B3LYP-D4/C-PCM run on first transition state for Ga–P bond cleavage in Ga(OH)2(H2O)-PH2 (GaP cluster model) by H3PO4 in water, 3 further explicit waters, etchant at 1 mol/L, a path on which the metal first binds the new group; at this point: Ga-O forms finished: Ga-P distance (bond to the leaving group) = 2.318 Å, magnitude of the imaginary frequency = 39 cm-1, Ga-O distance (forming bond) = 3.062 Å, angle between the forming bond and the bond to the leaving group = 77 degrees
B3LYP-D4/C-PCM run on intermediate in the aqueous cleavage of the Ga-P bond of Ga(OH)2(H2O)-PH2 (a cluster model of GaP) by acid hydrolysis with H3O⁺, 1 further explicit water, etchant at 1 mol/L, hydrolysis; at this point: with the bond whole and no new group other than water on the metal finished: Ga-P distance (bond to the leaving group) = 2.409 Å
B3LYP-D4/C-PCM run on TS2 for Ga–P bond cleavage in Ga(OH)2(H2O)-PH2 (GaP cluster model) by aqueous OH⁻, 2 further explicit waters, etchant at 1 mol/L, hydrolysis; at this point: H transfer finished: Ga-P distance (bond to the leaving group) = 4.007 Å, magnitude of the imaginary frequency = 860 cm-1
B3LYP-D4/C-PCM run on first intermediate in the aqueous oxidation of the Ga-P bond of Ga(OH)2(H2O)-PH2 (a cluster model of GaP) by Cl2, 3 further explicit waters, etchant at 1 mol/L, multistep oxidation; at this point: with the bond whole and no new group other than water on the metal after the oxidant has split finished: Ga-P distance (bond to the leaving group) = 2.465 Å
B3LYP-D4/C-PCM run on first activated complex in the rupture of the Ga-P bond of the GaP model cluster Ga(OH)2(H2O)-PH2 by H2O in aqueous medium, no further explicit waters, etchant at 1 mol/L, hydrolysis; at this point: 2 H transfers finished: Ga-P distance (bond to the leaving group) = 2.381 Å, magnitude of the imaginary frequency = 1260 cm-1
B3LYP-D4/C-PCM run on second transition state in the aqueous cleavage of the Ga-P bond of Ga(OH)2(H2O)-PH2 (a cluster model of GaP) by acid hydrolysis with H3O⁺, 2 further explicit waters, etchant at 1 mol/L, hydrolysis; at this point: Ga-P breaks (remark: the vibrations don't confirm a saddle) finished: Ga-P distance (bond to the leaving group) = 3.356 Å, magnitude of the imaginary frequency = 25 cm-1